{"compound": "RbTlGa2F8", "space_group": "No. 82", "method": "DFT-r2SCAN", "Vzz at the Rb nucleus [×10²¹ V/m²]": -0.147, "EFG asymmetry parameter η at the Rb site": 0.00, "unsigned quadrupole coupling constant (QCC) of Rb [MHz]": 0.475, "highest ν_NQR(Rb) [MHz]": 0.237, "Vzz at the Tl nucleus [×10²¹ V/m²]": -0.22, "EFG asymmetry parameter η at the Tl site": 0.00}
{"compound": "Ba2Pd4Ge3Bi", "space_group": "P-4m2", "method": "DFT-r2SCAN", "Vzz at the Ba nucleus [×10²¹ V/m²]": -1.20, "EFG asymmetry parameter η at the Ba site": 0.54, "unsigned quadrupole coupling constant (QCC) of Ba [MHz]": 6.85, "highest ν_NQR(Ba) [MHz]": 3.59, "Vzz at the Bi nucleus [×10²¹ V/m²]": -52.5, "EFG asymmetry parameter η at the Bi site": 0.00}
{"compound": "Cs2ZnHfS4", "space_group": "Fddd", "method": "r²SCAN+rVV10", "Vzz at the Cs nucleus [×10²¹ V/m²]": 5.39, "EFG asymmetry parameter η at the Cs site": 0.47, "unsigned quadrupole coupling constant (QCC) of Cs [MHz]": 0.447, "highest ν_NQR(Cs) [MHz]": 0.094, "Vzz at the Zn nucleus [×10²¹ V/m²]": -2.48, "EFG asymmetry parameter η at the Zn site": 0.07}
{"compound": "C8H4F4N2O4", "space_group": "No. 15", "method": "r²SCAN+rVV10", "Vzz at the N nucleus [×10²¹ V/m²]": -2.99, "EFG asymmetry parameter η at the N site": 0.21, "unsigned quadrupole coupling constant (QCC) of N [MHz]": 1.48, "highest ν_NQR(N) [MHz]": 1.19}
{"compound": "CeNiSn2", "space_group": "No. 63", "method": "DFT-r2SCAN", "Vzz at the Ni nucleus [×10²¹ V/m²]": -0.94, "EFG asymmetry parameter η at the Ni site": 0.26, "unsigned quadrupole coupling constant (QCC) of Ni [MHz]": 3.67, "highest ν_NQR(Ni) [MHz]": 1.86}
{"compound": "PbAlBrCl4", "space_group": "No. 12", "method": "r²SCAN+rVV10", "Vzz at the Br nucleus [×10²¹ V/m²]": -18.5, "EFG asymmetry parameter η at the Br site": 0.40, "unsigned quadrupole coupling constant (QCC) of Br [MHz]": 138, "highest ν_NQR(Br) [MHz]": 70.7}
{"compound": "MgVO2", "space_group": "No. 227", "method": "r²SCAN+U", "Vzz at the Mg nucleus [×10²¹ V/m²]": -0.31, "EFG asymmetry parameter η at the Mg site": 0.41, "unsigned quadrupole coupling constant (QCC) of Mg [MHz]": 1.51, "highest ν_NQR(Mg) [MHz]": 0.440, "Vzz at the V nucleus [×10²¹ V/m²]": 0.25, "EFG asymmetry parameter η at the V site": 0.15}
{"compound": "YCoGe3", "space_group": "No. 107", "method": "DFT-r2SCAN", "Vzz at the Y nucleus [×10²¹ V/m²]": 0.27, "EFG asymmetry parameter η at the Y site": 0.00, "Vzz at the Co nucleus [×10²¹ V/m²]": -2.66, "EFG asymmetry parameter η at the Co site": 0.00, "unsigned quadrupole coupling constant (QCC) of Co [MHz]": 27.0, "highest ν_NQR(Co) [MHz]": 5.78}
{"compound": "Na2LiBiMg2O6", "space_group": "No. 12", "method": "DFT-r2SCAN", "Vzz at the Mg nucleus [×10²¹ V/m²]": 0.65, "EFG asymmetry parameter η at the Mg site": 0.65, "unsigned quadrupole coupling constant (QCC) of Mg [MHz]": 3.12, "highest ν_NQR(Mg) [MHz]": 0.875}
{"compound": "Fe5Cu", "space_group": "No. 65", "method": "DFT-r2SCAN", "Vzz at the Cu nucleus [×10²¹ V/m²]": 1.41, "EFG asymmetry parameter η at the Cu site": 0.81, "unsigned quadrupole coupling constant (QCC) of Cu [MHz]": 7.48, "highest ν_NQR(Cu) [MHz]": 4.13}
{"compound": "K2SnI4", "space_group": "No. 65", "method": "r²SCAN+rVV10", "Vzz at the K nucleus [×10²¹ V/m²]": -0.66, "EFG asymmetry parameter η at the K site": 0.25, "unsigned quadrupole coupling constant (QCC) of K [MHz]": 0.969, "highest ν_NQR(K) [MHz]": 0.490, "Vzz at the Sn nucleus [×10²¹ V/m²]": 1.19, "EFG asymmetry parameter η at the Sn site": 0.74}
{"compound": "K2Sn(BO3)2", "space_group": "No. 166", "method": "DFT-r2SCAN", "Vzz at the B nucleus [×10²¹ V/m²]": 2.73, "EFG asymmetry parameter η at the B site": 0.00, "unsigned quadrupole coupling constant (QCC) of B [MHz]": 2.68, "highest ν_NQR(B) [MHz]": 1.34, "Vzz at the O nucleus [×10²¹ V/m²]": -9.51, "EFG asymmetry parameter η at the O site": 0.93}
{"compound": "K3Y2InSe6", "space_group": "C2/m", "method": "r²SCAN+rVV10", "Vzz at the Y nucleus [×10²¹ V/m²]": 1.42, "EFG asymmetry parameter η at the Y site": 0.00, "Vzz at the In nucleus [×10²¹ V/m²]": -0.192, "EFG asymmetry parameter η at the In site": 0.18, "unsigned quadrupole coupling constant (QCC) of In [MHz]": 3.59, "highest ν_NQR(In) [MHz]": 0.597}
{"compound": "NaBa3PdO6", "space_group": "R-3c", "method": "DFT-r2SCAN", "Vzz at the Na nucleus [×10²¹ V/m²]": -1.65, "EFG asymmetry parameter η at the Na site": 0.00, "unsigned quadrupole coupling constant (QCC) of Na [MHz]": 4.14, "highest ν_NQR(Na) [MHz]": 2.07, "Vzz at the Ba nucleus [×10²¹ V/m²]": -11.9, "EFG asymmetry parameter η at the Ba site": 0.74}
{"compound": "NaBa3US6", "space_group": "No. 167", "method": "r²SCAN+rVV10", "Vzz at the Na nucleus [×10²¹ V/m²]": -0.75, "EFG asymmetry parameter η at the Na site": 0.00, "unsigned quadrupole coupling constant (QCC) of Na [MHz]": 1.88, "highest ν_NQR(Na) [MHz]": 0.942, "Vzz at the Ba nucleus [×10²¹ V/m²]": -6.18, "EFG asymmetry parameter η at the Ba site": 0.71}
{"compound": "Pb3O(BO3)F", "space_group": "No. 57", "method": "r²SCAN+rVV10", "Vzz at the B nucleus [×10²¹ V/m²]": 2.66, "EFG asymmetry parameter η at the B site": 0.03, "unsigned quadrupole coupling constant (QCC) of B [MHz]": 2.61, "highest ν_NQR(B) [MHz]": 1.30, "Vzz at the F nucleus [×10²¹ V/m²]": -3.23, "EFG asymmetry parameter η at the F site": 0.28}
{"compound": "La4InBiO", "space_group": "No. 63", "method": "r²SCAN+rVV10", "Vzz at the In nucleus [×10²¹ V/m²]": -2.38, "EFG asymmetry parameter η at the In site": 0.70, "unsigned quadrupole coupling constant (QCC) of In [MHz]": 44.4, "highest ν_NQR(In) [MHz]": 7.10, "Vzz at the Bi nucleus [×10²¹ V/m²]": 10.8, "EFG asymmetry parameter η at the Bi site": 0.86}
{"compound": "MgRuSi", "space_group": "P4/nmm", "method": "DFT-r2SCAN", "Vzz at the Mg nucleus [×10²¹ V/m²]": -1.65, "EFG asymmetry parameter η at the Mg site": 0.00, "unsigned quadrupole coupling constant (QCC) of Mg [MHz]": 7.93, "highest ν_NQR(Mg) [MHz]": 2.38, "Vzz at the Ru nucleus [×10²¹ V/m²]": 8.71, "EFG asymmetry parameter η at the Ru site": 0.00}
{"compound": "RbLaZnS3", "space_group": "No. 63", "method": "r²SCAN+rVV10", "Vzz at the Rb nucleus [×10²¹ V/m²]": -0.60, "EFG asymmetry parameter η at the Rb site": 0.31, "unsigned quadrupole coupling constant (QCC) of Rb [MHz]": 1.93, "highest ν_NQR(Rb) [MHz]": 0.982, "Vzz at the La nucleus [×10²¹ V/m²]": 8.28, "EFG asymmetry parameter η at the La site": 0.15}
{"compound": "Ba2SrLaO4", "space_group": "P2/m", "method": "DFT-r2SCAN", "Vzz at the Sr nucleus [×10²¹ V/m²]": 4.52, "EFG asymmetry parameter η at the Sr site": 0.30, "unsigned quadrupole coupling constant (QCC) of Sr [MHz]": 33.3, "highest ν_NQR(Sr) [MHz]": 5.51, "Vzz at the La nucleus [×10²¹ V/m²]": 9.38, "EFG asymmetry parameter η at the La site": 0.04}
{"compound": "Pd6InAs", "space_group": "No. 123", "method": "DFT-r2SCAN", "Vzz at the In nucleus [×10²¹ V/m²]": 1.48, "EFG asymmetry parameter η at the In site": 0.00, "unsigned quadrupole coupling constant (QCC) of In [MHz]": 27.7, "highest ν_NQR(In) [MHz]": 4.62, "Vzz at the As nucleus [×10²¹ V/m²]": -0.92, "EFG asymmetry parameter η at the As site": 0.00}
{"compound": "TaAl", "space_group": "No. 63", "method": "DFT-r2SCAN", "Vzz at the Ta nucleus [×10²¹ V/m²]": -27.3, "EFG asymmetry parameter η at the Ta site": 0.33, "unsigned quadrupole coupling constant (QCC) of Ta [MHz]": 2090, "highest ν_NQR(Ta) [MHz]": 443, "Vzz at the Al nucleus [×10²¹ V/m²]": 1.83, "EFG asymmetry parameter η at the Al site": 0.63}
{"compound": "La2NiPt3Sb4", "space_group": "No. 115", "method": "DFT-r2SCAN", "Vzz at the La nucleus [×10²¹ V/m²]": 2.19, "EFG asymmetry parameter η at the La site": 0.59, "unsigned quadrupole coupling constant (QCC) of La [MHz]": 10.9, "highest ν_NQR(La) [MHz]": 2.25, "Vzz at the Ni nucleus [×10²¹ V/m²]": -0.68, "EFG asymmetry parameter η at the Ni site": 0.00}
{"compound": "Ca2Ag3F8", "space_group": "No. 12", "method": "DFT-r2SCAN", "Vzz at the Ca nucleus [×10²¹ V/m²]": -1.89, "EFG asymmetry parameter η at the Ca site": 0.18, "unsigned quadrupole coupling constant (QCC) of Ca [MHz]": 1.86, "highest ν_NQR(Ca) [MHz]": 0.397}